Calculated properties

We ran r²SCAN+rVV10 on the (211) surface of Li2ZnSnSe4 [I-4] and found that its surface energy per unit area is 0.62 J/m2. When Pd20Te7 (02-21) [R-3] is calculated with r²SCAN+rVV10, the surface energy per unit area is 1.19 J/m2. When HfO2 (021) [Pbcn] is calculated with r²SCAN, the surface energy per unit area is 1.61 J/m2. We ran r²SCAN on Ga2AlN3 (100) [Imm2] and found that its surface energy per unit area is 2.20 J/m2.